Computed values

We ran DFT (r2SCAN) on K2HfTiTe4 (P2/m) (no spin) and found that its formation enthalpy is -1.03 eV per atom.

When Al16Fe4Nb3Ti (P4/mmm) is calculated with DFT (PBEsol), the formation enthalpy is -0.37 eV per atom.

We ran DFT (r2SCAN) on Mn3RhSi (P213) and found that its formation enthalpy is -0.45 eV per atom.

We ran DFT (r2SCAN) on Ca3RuO5 (P4/mbm) and found that its formation enthalpy is -2.53 eV per atom.

When MoMgO (P4/nmm) is calculated with DFT (r2SCAN), the formation enthalpy is -1.92 eV per atom.

When ReTi2LaSrKO9 (P3c1) is calculated with r²SCAN+U, the formation enthalpy is -3.03 eV per atom.

We ran DFT (r2SCAN) on CoFe3B3 (Pnma) and found that its formation enthalpy is -0.24 eV per atom.

When TiO7N2 (C2/m) is calculated with r²SCAN+rVV10, the formation enthalpy is -1.17 eV per atom.

When MoSc2O5 (P-1) is calculated with DFT (r2SCAN), the formation enthalpy is -3.10 eV per atom.

When Ni2Bi2S5 (C2/m) is calculated with DFT (r2SCAN), the formation enthalpy is -0.40 eV per atom.

When Ga2RuTi3Ge3 (P1) is calculated with DFT (r2SCAN), the formation enthalpy is -0.55 eV per atom.

We ran r²SCAN+rVV10 on Ru2P2S (C2/m) and found that its formation enthalpy is -0.46 eV per atom.

When CuO (C2/c) is calculated with r²SCAN+U, the formation enthalpy is -0.73 eV per atom. Measurements on CuO (monoclinic, C2/c) find a formation enthalpy of -155 kJ/mol (298 K).

We ran r²SCAN+rVV10 on TiMg2CN4 (Cm) and found that its formation enthalpy is -0.89 eV per atom.

We ran DFT (r2SCAN) on TiCrSrO6 (I4/mmm) and found that its formation enthalpy is -2.49 eV per atom.

We ran optB86b-vdW on W4Sb2Se11 (P312) and found that its formation enthalpy is -0.45 eV per atom.

When AlIn5O4 (P-3m1) is calculated with DFT (r2SCAN), the formation enthalpy is -1.55 eV per atom.

When Cr2SnTe5 (P3) is calculated with r²SCAN+rVV10, the formation enthalpy is -0.34 eV per atom.

We ran DFT (r2SCAN) on Hf2TaC2N (Immm) and found that its formation enthalpy is -1.23 eV per atom.

When LiPN2 (I-42d) is calculated with r²SCAN+rVV10, the formation enthalpy is -1.01 eV per atom.

When Ge5C2F2 (P-3m1) is calculated with r²SCAN+rVV10, the formation enthalpy is -0.26 eV per atom.

We ran r²SCAN+rVV10 on CoAg4S3 (P21/c) and found that its formation enthalpy is -0.17 eV per atom.

When WLa2N4 (Aea2) (ISPIN = 1) is calculated with DFT (r2SCAN), the formation enthalpy is -1.36 eV per atom.

We ran r²SCAN+rVV10 on NiHgSe2 (P3) (ISPIN = 1) and found that its formation enthalpy is -0.25 eV per atom.